SiOCH model surface of methylated a-SiO2 (2.8 Si-CH3/nm², 1.4 OH/nm²), reaction O-H* + Ru(dmpd)2 → O-Ru(dmpd)* + Hdmpd (Ru(dmpd)2 = bis(2,4-dimethylpentadienyl)ruthenium) at a full inhibitor layer of acetic acid (bound by AcOH + OH* → C2H3O2* + H2O; 0.7 per nm²), A = 1.45 nm², P = 10 Pa by transition-state theory on HSE06-D3(BJ)//r²SCAN+rVV10 (remark: not checked against measurements; a higher saddle may lie on the way; from a constrained structure, not a true saddle; one patch of a glass that a learned potential made; the slab may have a lower form; the true top may be higher; with estimated vibrations) => common logarithm of the net per-site reaction rate in s⁻¹ at 150 °C, competition from other reactions ignored -25.1, common logarithm of the net per-site reaction rate in s⁻¹ at 250 °C, competition from other reactions ignored -20.5, common logarithm of the net per-site reaction rate in s⁻¹ at 350 °C, competition from other reactions ignored -17.3
Ru-doped Rh(110) (one substitutional dopant, site 1.2 Å below the surface) by RPBE on rescaled rev-vdW-DF2 geometries (remark: the same calculation in rev-vdW-DF2 missed its lab check on pure metals) => ΔE_sub (Ru from Ru(s), Rh to Rh(s)) 0.04 eV, energy of segregation from the corresponding site 5.2 Å deep to this site (negative if favorable) 0.00 eV
Si(100)-(2×1), with one Cl on each dimer atom, C atom (bonded to 2 N, and to Si of the surface) of intact adsorbed 1,3-dimethylimidazol-2-ylidene, coverage 0.85 per nm² by r²SCAN ΔSCF on r²SCAN+rVV10 geometries (remark: not checked against measurements; a bond of the surface opens; less sure, as electrons probably drifted into a level that the hole pulls down) => core-level C 1s binding-energy shift (relative to C bonded to 2 N in gaseous IMe) 2.07 eV, final-state (screening) part of the C 1s shift (relative to C bonded to 2 N in gaseous IMe) -2.00 eV
gas-phase reaction Al(CH3CH(CH3)O)(CH3)2 + Si(OCH3)(OSiH3)3 → Al(OSi(OSiH3)3)(CH3)2 + CH3CH(CH3)OCH3, second reactant: a molecular model of a methoxy group; surface modeled: silica by transition-state theory with Eckart tunneling on PW6B95-D3(BJ)//ωB97X-D3(BJ) (remark: not checked against measurements) => log10 k at 100 °C (high-pressure limit, k in cm³ molecule⁻¹ s⁻¹) -34.0, log10 k at 200 °C (high-pressure limit, k in cm³ molecule⁻¹ s⁻¹) -30.6, log10 k at 300 °C (high-pressure limit, k in cm³ molecule⁻¹ s⁻¹) -28.4, log10 k at 400 °C (high-pressure limit, k in cm³ molecule⁻¹ s⁻¹) -26.7
amorphous HfO2 film surface with an areal OH density of 6.7/nm², reaction O-H* + AsH3 → O-AsH2* + H2, 1.19 nm² supercell by HSE06-D3(BJ)//r²SCAN+rVV10 (remark: not checked against measurements; one patch of a glass that a learned potential made) => ΔE_r for forming the adsorbed products from the non-interacting reactants 0.26 eV, ΔE_rxn (separated reactants → separated products) 0.39 eV, energy cost of desorbing the volatile by-product 0.13 eV
As-doped wurtzite Al0.75Sc0.25N (2.08% anion substitution), stress-free, Al36Sc12N47As SQS supercell, one configuration by r²SCAN+rVV10 => ρ 3.406 g cm⁻³, effective IR-active phonon frequency for E ⊥ c 615 1/cm, effective polar phonon frequency for E ∥ c 506 1/cm
bcc W(110) / 3 atomic planes of Ta-terminated rock-salt TaN(111) / fcc Cu(111) junction, bottom-up layer order, 10:9:12 surface meshes in the common cell, largest strain 4.1%, in-plane misorientation of close-packed rows 0° between layers 1 and 2 and 29° between layers 2 and 3 by r²SCAN (remark: this method missed its lab check; an idealized interface) => adhesion work at the interface of the bottom W with TaN 6.51 J m⁻², adhesion strength as work of adhesion, TaN to overlying Cu 3.96 J m⁻²
polar orthorhombic HfO2 (space group 29) with cation-site Pr at 12.5% and compensating O vacancies on 3.12% of the O sublattice, stress-free, Hf28Pr4O62 SQS supercell, one configuration by r²SCAN+rVV10 (remark: the polar phase is strongly distorted) => Z*(Pr), mean 4.14 e, Z*(Hf), mean 5.17 e, Z*(O), mean -2.60 e
5-layer stack of BN in Ab Bc Ca Bc Ca stacking, stacking written from the bottom layer up, anion sites capitalized by r²SCAN+rVV10 (remark: not checked against measurements) => E_CBM at M w.r.t. the vacuum above the top surface -1.086 eV, contribution of layer 1 from the bottom to the conduction band minimum 7 %, contribution of layer 2 from the bottom to the conduction band minimum 22 %, contribution of layer 3 from the bottom to the conduction band minimum 50 %, contribution of layer 4 from the bottom to the conduction band minimum 17 %, contribution of layer 5 from the bottom to the conduction band minimum 5 %
β-Si3N4 (0001) facet functionalized with NH2 at 6.0/nm² and NH at 6.0/nm², N atom (in C4H12NSi; bonded to H, C and Si; accepting an H bond from N) of the adsorbed product of the step N-H* + SiH2(NHtBu)2 → N-SiH2(NHtBu)* + tBuNH2, coverage 0.67 × 10¹⁴ cm⁻² by HSE06 ΔSCF on r²SCAN+rVV10 geometries (remark: not checked against measurements; the product may have lower forms) => core-level N 1s binding-energy shift (relative to N bonded to H, C and Si in gaseous SiH2(NHtBu)2) -1.12 eV
a free-standing (10-10) film of 6 cation layers cut from α (corundum, R-3c) Al2O3, indexed on a 4.8 × 4.8 × 13.0 Å cell, bare by one-shot HSE06 on r²SCAN+rVV10 orbitals and geometries (remark: not checked against measurements; the k-mesh can miss a band edge) => average ionization potential of the two surfaces 7.74 eV, E_ea averaged over the two sides 2.75 eV, calculated band gap (counting any surface states) 5.00 eV
TiN in #225, (111) equi-biaxial tensile straining with free Poisson relaxation perpendicular to the plane by RPBE => in-plane Cauchy stress (σ_1 + σ_2)/2 under 0.8% biaxial strain 4.18 GPa, in-plane Cauchy stress (σ_1 + σ_2)/2 under 2% biaxial strain 9.98 GPa, in-plane Cauchy stress (σ_1 + σ_2)/2 under 4% biaxial strain 18.6 GPa, in-plane Cauchy stress (σ_1 + σ_2)/2 under 6% biaxial strain 26.2 GPa, in-plane Cauchy stress (σ_1 + σ_2)/2 under 8% biaxial strain 32.8 GPa
rutile-phase TiO2, (110) film strained 50% of the way to the lattice of MoO2, space group Imma, the ideal rutile cell's axes a ≤ b by GGA-PBEsol (remark: not checked against measurements) => unit cell parameter a 4.671 angstrom, b lattice parameter 4.671 angstrom, lattice constant c 2.856 angstrom, V per formula unit 31.15 Å³, largest deviation of α, β or γ from 90° 1.2 degrees
the gas-phase dissociation Ni(CO)3(thf) → Ni(CO)2(thf) + CO, thf: tetrahydrofuran by ωB97M-V//ωB97X-D3(BJ) (remark: not checked against measurements) => dissociation energy at 0 K 0.93 eV
tungsten–lead neutral-atom pair in isolation, lowest potential curve found, separated-atom asymptote set to zero by scalar-relativistic MP2 (remark: not checked against measurements; lacks spin-orbit coupling, which matters here) => pair interaction energy at an interatomic distance of 1.2 Å 145.6 eV, pair interaction energy at an interatomic distance of 1.3 Å 96.20 eV, pair interaction energy at an interatomic distance of 1.4 Å 63.57 eV, pair interaction energy at an interatomic distance of 1.5 Å 41.56 eV, pair interaction energy at an interatomic distance of 1.6 Å 26.94 eV, pair interaction energy at an interatomic distance of 1.8 Å 10.83 eV
intermediate of the gas-phase ligand exchange AlCl3 + Al(N(CH3)2)3 → Al(N(CH3)2)Cl2 + Al(N(CH3)2)2Cl, 2S+1 = 1, both reactant-side and product-side bonds present by ωB97X-D3(BJ) => Al-Cl internuclear distance for the bond broken in going from reactants to products 2.24 angstrom, aluminum-chlorine bond order from Mayer analysis for the bond that the reaction breaks 0.76, Al-N internuclear distance for the bond broken in going from reactants to products 1.97 angstrom, aluminum-nitrogen bond order from Mayer analysis for the bond that the reaction breaks 0.65, Al-N bond distance (bond that forms during the reaction) 1.90 angstrom, Mayer bond order of the new Al–N bond made by the reaction 0.77
gas-phase reaction Zr(NMe2)2(OH)2 → Zr(NMe2)2(OH) + OH by a collision-limit estimate on r²SCAN-D4//PBE0-D3(BJ) (remark: not checked against measurements) => common logarithm of an upper bound on the high-pressure-limit rate constant in s⁻¹ at 200 °C -38.6, common logarithm of an upper bound on the high-pressure-limit rate constant in s⁻¹ at 300 °C -28.9, common logarithm of an upper bound on the high-pressure-limit rate constant in s⁻¹ at 400 °C -22.1
coherent epitaxial Ru film on Pd(100) by RPBE (remark: the same calculation in r2SCAN+rVV10 missed its lab check on wetting; the program warned about an electronic state; the slab's magnetism may be an artefact) => incremental formation energy per atom of layer 1 vs. unstrained bulk metal (negative values indicate wetting) 1.18 eV, layer-resolved formation energy per atom, ML 2, relative to unstrained bulk metal -0.25 eV, layer-resolved formation energy per atom, ML 3, relative to unstrained bulk metal 0.42 eV, Δγ for the first monolayer, bulk-metal reference 2.38 J m⁻², binding energy per atom of the first monolayer relative to free atoms (positive = bound) 4.80 eV
F in place of one Co atom 3.0 Å below the Co/Si-terminated CoSi(100) surface, F relaxes off the site by r²SCAN+rVV10 on rescaled rev-vdW-DF2 geometries (remark: the same calculation in rev-vdW-DF2 missed its lab check on pure metals; the slab may have a lower magnetic state; the clean slab may be magnetic) => substitution energy with F referenced to HF(g) − ½ H2(g) and Co to ferromagnetic bulk Co 3.15 eV
Ir on Zr's site in amorphous Zr41Si11N48, mean over sites by PBEsol on r²SCAN geometries (remark: not checked against measurements; a learned potential made the glass; some hops don't start from their lowest state; other atoms move most in some hops; some hops differ from the host atom's; only 2 sites gave a value; sites were chosen for an easy hop of the host's atom) => excess activation energy of vacancy-mediated hopping over Zr's own (hop barrier difference less vacancy binding) -1.74 eV
wurtzite AlN in #186, interstitial phosphorus atom (P(i)), charge state -1, free-carrier scattering neglected, defect concentration 1 × 10²⁰ cm⁻³, directionally averaged by r²SCAN + T-matrix and Boltzmann transport (remark: this method missed its lab check on dopants that give free carriers; the defect's scattering is probably a little low) => lattice thermal conductivity κ_L at 300 K with the defect modeled as a massless force-constant perturbation 95.0 W/(m K)
GaN(0001) surface with spectator H adatoms away from the reaction site, reaction InCH3(g) + NH2* → NH(InH(CH3))* (insertion in a surface bond) at a surface Ga atom, three out of four top-layer atoms carry H, as does an Ga next to the site, 1.05 nm² simulation cell by transition-state theory on ωB97M-V//r²SCAN+rVV10 (remark: not checked against measurements; the surface rearranged as it relaxed) => log10(rate/s⁻¹) per free site from the gas at 1 Torr, 1100 °C 0.3, log10 k_ads→TS (k in s⁻¹) at 700 °C -3.1, log10 k_ads→TS (k in s⁻¹) at 900 °C -0.3, log10 k_ads→TS (k in s⁻¹) at 1100 °C 1.7
non-crystalline In–Ga–Zn oxide with [In]:[Ga]:[Zn] = 1:1:4, O atom (bonded to 4 Zn; 2.66 Å from the defect) at an O vacancy holding two H (charge 0; as two H on metals; the missing O was bonded to 2 Ga and 1 Zn; nearest metals Zn at 1.9 Å, Ga at 1.9 Å, Ga at 2.1 Å, Ga at 3.0 Å and Ga at 3.1 Å) by LAK on r²SCAN geometries (remark: such values missed their lab check; a learned potential made the glass; includes a lasting rearrangement of the glass) => NQCC C_Q for ¹⁷O 2.68 MHz
water-induced Ge–Ge bond scission in the GeH2(GeH3)-GeH3 cluster model of germanium in aqueous solution, direct pathway with no adduct intermediate, in pure water, 3 extra water molecules treated explicitly by ωB97M-V/C-PCM//B3LYP-D4 (remark: this method missed its lab check; the change with temperature is unreliable; rough, as its top isn't a saddle; ωB97M-V's barriers for Ge and SiGe are far above those from measured etch rates) => log₁₀(k_TST/s⁻¹) per bond (pure H₂O, 80 °C) -16.7, log₁₀(k_TST/s⁻¹) per bond (pure H₂O, 160 °C) -12.5